Simulation summary

We ran r²SCAN on GaAlP2 (space group P3m1) (pressure: 2 GPa) and found that its cell parameter a is 3.823 angstrom, its lattice parameter c is 12.60 angstrom, its calculated density is 3.304 g cm⁻³, its nearest-neighbor distance averaged over all atoms is 2.346 angstrom, its shortest Al nearest-neighbour distance is 2.345 angstrom and its distance from Al to its farthest first-shell neighbor is 2.359 angstrom.
We ran rVV10 on AlB2Sb3 (space group P3m1) and found that its average volume per atom is 21 Å³/atom.
When Ge2ZrTiO6 (space group R3m) is calculated with LAK, the conduction-band effective mass is 1.64 mₑ.
We ran GGA-PBE on C15 NbCo2 (space group Fd-3m) (-3% (001) biaxial strain) (remark: doubtful) and found that its magnetic moment per atom is 0.0 μB/atom.